Calculated properties

Q: What does vdW-DF-C09 give for the (001) surface of Nb2B3 in Cmcm (4.7 Å film) (remark: doubtful)?
A: The electronic DOS in a window of about ±0.2 eV centered on the Fermi energy is 0.420 states/eV per atom.

Task: estimate the DFT (PBEsol) result for Sc4AgZn in P4/mmm.
Answer: electronic DOS in a window of about ±0.2 eV centered on the Fermi energy 1.673 states/eV per atom